Simulation summary

With r2SCAN+rVV10, we obtain for the zirconium fluoride ZrF4 in No. 139 an energy of formation of -3.95 eV per atom. Experiment gives ZrF4 (C2/c) a formation enthalpy of -445 kcal/mol, or -3.86 eV/atom (single crystal, 298 K).

Calculations on SmPtSn in Pnma with r²SCAN yield an energy of formation of -1.16 eV per atom.